crystal & symmetry & system & method & remark & result \\
\hline
o-HfO$_{2}$ & Pca2$_{1}$ & F$_\text{O}$–Si$_\text{Hf}$, charge 0, spin 1/2, on the O site with 3 Hf at a mean 2.10 Å, about C1 symmetry, nucleus: O with 1 Si at 1.72 Å and 3 Hf at 2.27 to 2.33 Å, 1.72 Å from the atom with the most spin & PBEsol on HSE06 geometries & this charge is never the stable one; the electron may be partly the host's own & ¹⁷O isotropic hyperfine coupling constant -59.2 MHz; A$_{dip}$(¹⁷O) (A∥ = A$_{iso}$ + 2A_dip) -7.49 MHz; ¹⁷O quadrupolar coupling constant C$_{Q}$ -2.76 MHz; N↑ − N↓ in the atom's Voronoi cell 0.053 electrons \\
ZrHfO$_{4}$ & Pc & F$_\text{O}$–N$_\text{O}$, polar orthorhombic phase, Hf and Zr in alternate (001) planes, charge +1, spin 1/2, on the O site with 1 Hf and 2 Zr at a mean 2.11 Å and the O site with 2 Hf and 1 Zr at a mean 2.11 Å, about C1 symmetry, nucleus: O with 2 Hf at 2.14 to 2.23 Å and 2 Zr at 2.14 to 2.26 Å, 2.79 Å from the atom with the most spin & DD-PBE0 on HSE06 geometries & this charge is never the stable one & ¹⁷O isotropic hyperfine coupling constant -10.3 MHz; A$_{dip}$(¹⁷O) (A∥ = A$_{iso}$ + 2A_dip) -4.26 MHz; ¹⁷O quadrupolar coupling constant C$_{Q}$ -1.56 MHz; N↑ − N↓ in the atom's Voronoi cell 0.025 electrons \\
monoclinic ZrO$_{2}$ & P2$_{1}$/c & La$_\text{Zr}$–Sc$_\text{Zr}$, charge -1, spin 1/2, about C1 symmetry, nucleus: O with 1 Sc at 2.04 Å, 1 Zr at 2.09 Å, 1 O at 2.12 Å and 1 La at 2.37 Å, with the most spin & r2SCAN on HSE06 geometries & this charge is never the stable one; in a test radical the isotropic part was over 25% off the all-electron value & ¹⁷O isotropic hyperfine coupling constant -81.7 MHz; A$_{dip}$(¹⁷O) (A∥ = A$_{iso}$ + 2A_dip) -75.8 MHz \\
sapphire (Al$_{2}$O$_{3}$) & - & Cr$_\text{Al}$ defect, charge +2, spin 1/2, about C1 symmetry, nucleus: O with 3 Al at 1.88 to 2.02 Å and 1 Cr at 1.94 Å, 1.94 Å from the atom with the most spin & r2SCAN on HSE06 geometries & in a test radical the isotropic part was over 25% off the all-electron value & ¹⁷O isotropic hyperfine coupling constant 0.32 MHz; A$_{dip}$(¹⁷O) (A∥ = A$_{iso}$ + 2A_dip) 2.49 MHz \\
hexagonal GeO$_{2}$ & - & F$_\text{O}$–Si$_\text{Ge}$, charge 0, spin 1/2, about C1 symmetry, nucleus: O with 2 Ge at 1.74 to 1.78 Å, 1.78 Å from the atom with the most spin & PBEsol on HSE06 geometries & this charge is never the stable one & ¹⁷O isotropic hyperfine coupling constant -58.4 MHz; A$_{dip}$(¹⁷O) (A∥ = A$_{iso}$ + 2A_dip) -20.5 MHz; ¹⁷O quadrupolar coupling constant C$_{Q}$ -6.59 MHz; N↑ − N↓ in the atom's Voronoi cell 0.126 electrons \\
beta-Ga$_{2}$O$_{3}$ & C2/m & Fe$_\text{Ga}$–Si$_\text{Ga}$, charge +1, spin 5/2, on the Ga site with 4 O at a mean 1.84 Å and the Ga site with 6 O at a mean 2.00 Å, about Cs symmetry, nucleus: O with 1 Si at 1.65 Å and 1 Fe at 2.10 Å, 2.1 Å from the atom with the most spin & r2SCAN on HSE06 geometries & in a test radical the isotropic part was over 25% off the all-electron value & ¹⁷O isotropic hyperfine coupling constant -11.0 MHz; A$_{dip}$(¹⁷O) (A∥ = A$_{iso}$ + 2A_dip) -2.54 MHz \\
alpha-quartz SiO2 & P3221 & Tc on Si's site, charge 0, spin 1/2, about C2 symmetry, nucleus: O with 2 Si at 1.61 to 1.62 Å, 3.44 Å from the atom with the most spin, mean of 2 alike & PBEsol on HSE06 geometries & the ground state is unsure & ¹⁷O isotropic hyperfine coupling constant -0.80 MHz; A$_{dip}$(¹⁷O) (A∥ = A$_{iso}$ + 2A_dip) -0.34 MHz; ¹⁷O quadrupolar coupling constant C$_{Q}$ -5.06 MHz; N↑ − N↓ in the atom's Voronoi cell 0.001 electrons \\
B4 ZnO & - & Os$_\text{Zn}$ defect, charge +1, spin 3/2, about Cs symmetry, nucleus: O with 3 Zn at 2.00 to 2.03 Å and 1 Os at 2.09 Å, 2.09 Å from the atom with the most spin & DD-PBE0 on HSE06 geometries & the ground state is unsure & ¹⁷O isotropic hyperfine coupling constant 0.10 MHz; A$_{dip}$(¹⁷O) (A∥ = A$_{iso}$ + 2A_dip) -2.50 MHz; ¹⁷O quadrupolar coupling constant C$_{Q}$ -2.96 MHz; N↑ − N↓ in the atom's Voronoi cell 0.049 electrons \\
HfSiO4 & I41/amd & Al on Si's site next to P on Si's site, charge +1, spin 1/2, about Cs symmetry, nucleus: O with 1 Si at 1.63 Å and 2 Hf at 2.12 to 2.27 Å, 2.81 Å from the atom with the most spin, mean of 2 alike & PBEsol on HSE06 geometries & - & ¹⁷O isotropic hyperfine coupling constant -2.11 MHz; A$_{dip}$(¹⁷O) (A∥ = A$_{iso}$ + 2A_dip) -5.33 MHz; ¹⁷O quadrupolar coupling constant C$_{Q}$ -2.38 MHz; N↑ − N↓ in the atom's Voronoi cell 0.032 electrons \\
anatase TiO$_{2}$ & I4$_{1}$/amd & Cr$_\text{Ti}$ defect, charge +2, spin 1, about Cs symmetry, nucleus: O with 2 Ti at 1.92 to 1.94 Å and 1 Cr at 2.06 Å, 2.06 Å from the atom with the most spin & PBEsol on HSE06 geometries & a lower, rearranged state exists; the ground state is unsure; not a gapped ground state in this method & ¹⁷O isotropic hyperfine coupling constant 0.61 MHz; A$_{dip}$(¹⁷O) (A∥ = A$_{iso}$ + 2A_dip) -3.32 MHz; ¹⁷O quadrupolar coupling constant C$_{Q}$ 1.73 MHz; N↑ − N↓ in the atom's Voronoi cell 0.035 electrons \\
zircon-type ZrSiO$_{4}$ & - & N$_\text{O}$–P$_\text{Si}$, charge -1, spin 1/2, about C1 symmetry, nucleus: O with 1 P at 1.55 Å and 2 Zr at 2.25 to 2.27 Å, 2.27 Å from the atom with the most spin & r2SCAN on HSE06 geometries & this charge is never the stable one; in a test radical the isotropic part was over 25% off the all-electron value & ¹⁷O isotropic hyperfine coupling constant 2.30 MHz; A$_{dip}$(¹⁷O) (A∥ = A$_{iso}$ + 2A_dip) -0.49 MHz \\
wurtzite AlN & P6$_{3}$mc & Li$_\text{Al}$–O$_\text{N}$, charge +1, spin 1, about Cs symmetry, nucleus: O with 3 Al at 1.87 to 1.88 Å and 1 Li at 1.94 Å, part of the defect, 3.45 Å from the atom with the most spin & r2SCAN on HSE06 geometries & in a test radical the isotropic part was over 25% off the all-electron value & ¹⁷O isotropic hyperfine coupling constant 0.23 MHz; A$_{dip}$(¹⁷O) (A∥ = A$_{iso}$ + 2A_dip) 0.22 MHz \\
cubic Y$_{2}$O$_{3}$ & Ia-3 & H$_\text{i}$–H$_\text{i}$, charge +1, spin 1/2, about C1 symmetry, nucleus: O with 4 Y at 2.24 to 2.32 Å and 1 H at 2.54 Å, 2.54 Å from the atom with the most spin & PBEsol on HSE06 geometries & this charge is never the stable one & ¹⁷O isotropic hyperfine coupling constant -9.32 MHz; A$_{dip}$(¹⁷O) (A∥ = A$_{iso}$ + 2A_dip) -9.65 MHz; ¹⁷O quadrupolar coupling constant C$_{Q}$ -1.24 MHz; N↑ − N↓ in the atom's Voronoi cell 0.060 electrons \\
rutile SnO$_{2}$ & - & Ag$_\text{Sn}$ defect, charge -1, spin 1, about D2h symmetry, nucleus: O with 2 Sn at 2.02 Å and 1 Ag at 2.14 Å, 2.14 Å from the atom with the most spin, mean of 4 alike & PBEsol on HSE06 geometries & - & ¹⁷O isotropic hyperfine coupling constant -30.1 MHz; A$_{dip}$(¹⁷O) (A∥ = A$_{iso}$ + 2A_dip) -14.2 MHz; ¹⁷O quadrupolar coupling constant C$_{Q}$ 7.39 MHz; N↑ − N↓ in the atom's Voronoi cell 0.178 electrons \\
MgO & Fm-3m & Ag on Mg's site, charge 0, spin 1/2, about D4h symmetry, nucleus: O with 5 Mg at 2.09 to 2.13 Å and 1 Ag at 2.14 Å, 2.14 Å from the atom with the most spin, mean of 2 alike & r2SCAN on HSE06 geometries & in a test radical the isotropic part was over 25% off the all-electron value & ¹⁷O isotropic hyperfine coupling constant -62.0 MHz; A$_{dip}$(¹⁷O) (A∥ = A$_{iso}$ + 2A_dip) -26.8 MHz \\
tetragonal TiSrO$_{3}$ & I4/mcm & Pd$_\text{Ti}$ defect, charge -2, spin 1, about Ci symmetry, nucleus: O with 1 Ti at 1.80 Å, 1 Pd at 2.12 Å and 4 Sr at 2.64 to 2.89 Å, 2.12 Å from the atom with the most spin, mean of 6 alike & r2SCAN on HSE06 geometries & some of the distortion may be the host's own; in a test radical the isotropic part was over 25% off the all-electron value & ¹⁷O isotropic hyperfine coupling constant -44.0 MHz; A$_{dip}$(¹⁷O) (A∥ = A$_{iso}$ + 2A_dip) -6.91 MHz \\